Simulation summary

At the HSE06 hybrid DFT level, Ag on Hf's site in monoclinic HfO2 in P21/c (net spin 0 μB at charge -1 and 1 μB at charge -2) (remark: the host also self-traps holes; such energies were too low in their lab check) shows a vertical emission energy for radiative hole capture at charge state -2 of 0.96 eV and a vertical optical ionization energy, hole to the valence band, initial charge state -1 of 3.36 eV.